compound & space group & case & functional & V/N [Å^3/atom] \\
\hline
orthorhombic H2 Sc1 Ta1 & Pmmm & (001) in-plane biaxial strain of +1.5% & PBEsol & 11.3 \\